Formula & Space group & Functional & ε′(633 nm) & Imaginary part of the dielectric constant at a wavelength of 633 nm \\
\hline
V$_{2}$Os$_{3}$Si$_{2}$ & No. 160 & r2SCAN meta-GGA & 28 & 27 \\
Sr$_{2}$ScPt$_{4}$Si$_{3}$ & No. 115 & r2SCAN meta-GGA & -3.5 & 9.5 \\
RuS & No. 129 & r2SCAN+rVV10 & 15 & 13 \\
SrAg$_{3}$In$_{9}$ & No. 12 & r2SCAN meta-GGA & -26 & 24 \\
LaCu$_{2}$GaP & No. 107 & r2SCAN meta-GGA & 5.2 & 16 \\
CaYB$_{12}$ & No. 123 & r2SCAN meta-GGA & 4.3 & 0.95 \\
Ba2PdSn & R3m & r2SCAN+rVV10 & -3.6 & 7.6 \\
HfTi2As2 & P4/mbm & r2SCAN meta-GGA & -0.17 & 21 \\
Ti$_{3}$Mo$_{2}$Pd & No. 123 & r2SCAN meta-GGA & -4.7 & 23 \\
Ni2Ir & Cmcm & r2SCAN meta-GGA & -18 & 34 \\
Pd$_{7}$SnAs$_{2}$Te$_{2}$ & No. 139 & r2SCAN meta-GGA & -13 & 23 \\
SrMgAgGe$_{2}$ & No. 119 & r2SCAN meta-GGA & 2.3 & 16 \\
ZrZnGe2 & P4/nmm & r2SCAN meta-GGA & 4.0 & 27 \\
Y$_{2}$HfCu$_{4}$Ge$_{4}$ & No. 71 & r2SCAN meta-GGA & 8.1 & 17 \\
Mg3Zn & Cmcm & r2SCAN meta-GGA & -35 & 20 \\
Mg5Ag2In & I4/mcm & r2SCAN meta-GGA & -29 & 16 \\